Computed values

| compound | symmetry | case | functional | minimum direct gap from r²SCAN-based G₀W₀ [eV] | G₀W₀/r²SCAN gap difference Eg(direct) − Eg(fundamental) [eV] |
|---|---|---|---|---|---|
| K₂NaH₃ | P3̄m1 | start: r²SCAN | G0W0@r²SCAN | 6.30 | 0.13 |